formula; symmetry; case; functional; remark; result
Ga4Ir2Sc; R-3m; (0001)-oriented surface, 6.9 Å thick film; HSE06 hybrid DFT; -; theoretical band-gap energy 0.00 eV
AlGa6InSb8; P1; neutral In-on-Sb antisite (site 5 of 8), 32-atom cell, chemical potentials of the pure elements; DFT (PBEsol); -; formation enthalpy 1.20 eV
MnPt8; I4/mmm; Co substitutional on Pt (next to 1 Mn and 11 Pt), 1-in-24 replacement; MACE-MPA-0 (machine-learned potential); -; substitution energy E_sub 0.09 eV
PdRh2Ti; P4/mmm; neutral missing Ti atom, 32-atom cell, chemical potentials of the pure elements; r²SCAN+SOC; -; formation enthalpy 4.43 eV
Co5Rh4; I4/mmm; (110)-oriented surface, 10.8 Å thick film; HSE06 hybrid DFT; -; net magnetic moment μ 1.64 μ_B/atom
Cu2S4SnZn; I-42m; Pb substitutional on Zn, 1-in-4 replacement; revPBE0; -; "theoretical width of the largest electronic gap close to EF 1.514 eV; theoretical energy of the lowest unoccupied state relative to the highest occupied state 1.514 eV"
AlGe9Si2; P1; dopant pair: middle; PET-MAD-S 1.6 (machine-learned potential); -; E_int of the pair (< 0 for attraction) 0.243 eV
Al5As3Sb2; Cm; (010)-oriented surface, 4.2 Å thick film; r2SCAN meta-GGA; -; EA 3.64 eV
CoCu2Pt; I4/mmm; (100)-oriented surface, 7.3 Å thick film; r2SCAN meta-GGA; -; "average nearest-neighbor distance 2.546 angstrom; distance between the top and bottom atomic planes of the slab 5.429 angstrom; minimum nearest-neighbour distance 2.532 angstrom"
Ge2Si2TaTi3; Pmm2; neutral Ta-on-Ge antisite (site 1 of 2), 32-atom cell, chemical potentials of the pure elements; DFT-LDA; doubtful: it includes the strain energy of another functional's geometry; formation enthalpy 0.97 eV
Sb2SSeTe; C2/m; sheet, 1 layer; r²SCAN+D3(BJ); -; EA 4.55 eV
Nb4Se8Sn; F-43m; Sb substitutional on Sn, 1-in-4 replacement; TM; doubtful: the moment doesn't fit the electron count, so bands are partly filled on this k-mesh; "total spin magnetic moment of the cell 1.291 μB; largest single-site spin moment (m_max) 0.330 μB"
Al3Co4Hf; P4/mmm; Zr substitutional on Hf, 1-in-4 replacement; PBEsol+DMFT; -; "largest long-lived d-shell local moment in the paramagnetic state 0.235 μB; max. instantaneous d moment 1.373 μB"
Heusler FeCo2Ge; Fm-3m; -; r²SCAN+rVV10; -; "DOS near EF (about ±0.4 eV) 0.251 states/eV per atom; largest single-site spin moment (m_max) 3.138 μB"
Ga6Ni5; Immm; (001)-oriented surface, 5.9 Å thick film; HSE06 hybrid DFT; -; DOS near EF (about ±0.2 eV) 0.369 states/eV per atom
GaInN3Sc; P3m1; neutral missing Ga atom (site 2 of 2), 36-atom cell, chemical potentials of the pure elements; r2SCAN meta-GGA; -; formation enthalpy 6.25 eV
CdHgTe4Zn2; Cm; (010)-oriented surface, 11.1 Å thick film; HSE06 hybrid DFT; -; EA 3.63 eV
ZrRuCoGa; F-43m; -; DFT-LDA; -; "DOS near EF (about ±0.2 eV) 0.161 states/eV per atom; ⟨vF⟩ 3.419 10⁵ m/s"
K2O7W2; P2_1/c; (010)-oriented surface, 20.6 Å thick film; BEEF-vdW; doubtful: it includes the strain energy of another functional's geometry; surface energy σ 0.28 J m-2
Ag3Zn3Al2; C2/m; (010) surface, 11.4 Å film; r2SCAN meta-GGA; -; theoretical band-gap energy 0.00 eV
H3Li3N2; Pm; neutral N self-interstitial, 32-atom cell, chemical potentials of the pure elements; r2SCAN meta-GGA; -; formation enthalpy 1.99 eV
ZrAgZn2; Fm-3m; -; DFT (PBEsol); -; volume 16.2 Å3/atom
Al4GePt; P4/mmm; -; PET-MAD-S 1.6 (machine-learned potential); -; volume 17.6 Å3/atom
I3Rb; Pnma; (001)-oriented surface, 14.7 Å thick film; PET-OMat-S (machine-learned potential); -; surface energy σ 0.05 J m-2